Within r²SCAN, Hg₃Hf₆N₄ [No. 166] is found to have a density ρ of 14.39 g/cm3, an energy relative to competing phases of 52 meV/atom, a cohesive energy per atom of 5.72 eV/atom and a density of states at the Fermi energy of 0.44 per eV per atom.

Within r²SCAN, MnFe₃N₄ [No. 26] is found to have a density ρ of 5.25 g/cm3, an energy relative to competing phases of 63 meV/atom, a cohesive energy per atom of 4.74 eV/atom and a density of states at the Fermi energy of 0.25 per eV per atom.

Within SCAN, SrLaSiO3N [Pnma] is found to have a density ρ of 5.57 g/cm3.

Ga₅Pu₃O₁₂ [No. 230] was studied in r²SCAN, where its density ρ equals 8.62 g/cm3 and its cohesive energy per atom equals 5.53 eV/atom.